Calculated properties

Sr3HfSn2O9 [P4/mmm] | mBJ | orientationally averaged effective hole mass (harmonic average): 1.905 m_e
KBiTiO₄ [#129] | SCAN | orientationally averaged effective hole mass (harmonic average): 0.950 m_e
Sb6SSe4Te4, sheet | DFT (PBEsol) (remark: doubtful) | orientationally averaged effective hole mass (harmonic average): 0.232 m_e
Zn₃P₂O₈ [#15] | DFT (PBEsol) (remark: doubtful) | orientationally averaged effective hole mass (harmonic average): 3.402 m_e
Sb₂SeTe₂, free-standing 2D crystal, +3% uniaxial strain along a shortest lattice vector | DFT (PBE) | orientationally averaged effective hole mass (harmonic average): 0.401 m_e | elastic strain energy: 5.054 meV atom⁻¹ | uniaxial membrane stress (negative in compression): 1.736 N/m
Hf₃ZrO₈ [#38], +1.6% uniaxial strain along [100], other dimensions held | DFT (PBEsol) (remark: doubtful) | orientationally averaged effective hole mass (harmonic average): 1.698 m_e
CsAlSeTe [#69] | optB88-vdW | orientationally averaged effective hole mass (harmonic average): 0.579 m_e
orthorhombic MgSiN₂ [#33], +1% biaxial strain in the (010) plane | r2SCAN meta-GGA | orientationally averaged effective hole mass (harmonic average): 1.433 m_e | elastic strain energy: 2.012 meV atom⁻¹ | half-trace of the in-plane stress tensor (compression negative): 3.054 GPa
bridgmanite (MgSiO₃) [#62], +1.5% uniaxial strain along [100] | DFT-LDA | orientationally averaged effective hole mass (harmonic average): 1.400 m_e | elastic strain energy: 2.817 meV atom⁻¹ | tension-positive uniaxial stress: 7.149 GPa
W₂Mo₂S₅Se₃, free-standing 2D crystal, +3.6% uniaxial strain in its plane, at right angles to a shortest lattice vector, other dimensions held | GFN1-xTB (tight binding) | orientationally averaged effective hole mass (harmonic average): 1.216 m_e | elastic strain energy: 11.04 meV atom⁻¹ | uniaxial membrane stress (negative in compression): 3.055 N/m
GaAlO₃ [#8], +1.5% uniaxial strain along [001] | rev-vdW-DF2 | orientationally averaged effective hole mass (harmonic average): 3.307 m_e
CsGaTe2 [C2/c], -3% biaxial strain in the (010) plane, other dimensions held | PBE+D3(BJ) (remark: doubtful) | orientationally averaged effective hole mass (harmonic average): 0.670 m_e
CeOS [#216] | DFT-LDA | orientationally averaged effective hole mass (harmonic average): 1.159 m_e
ZnHfP₂ [#160], at 1 GPa | DFT (PBE) | orientationally averaged effective hole mass (harmonic average): 0.578 m_e
MnPbO₄ [#65] | mBJ | orientationally averaged effective hole mass (harmonic average): 2.667 m_e | largest single-site spin moment (m_max): 2.590 Bohr magnetons
wurtzite GaP [#186], +1% uniaxial strain along [1-100] | DFT (PBEsol) | orientationally averaged effective hole mass (harmonic average): 0.262 m_e | elastic strain energy: 0.790 meV atom⁻¹ | tension-positive uniaxial stress: 1.396 GPa; vs expt.: unstrained GaP (F-43m): hole mass 0.5 m_e (mean value)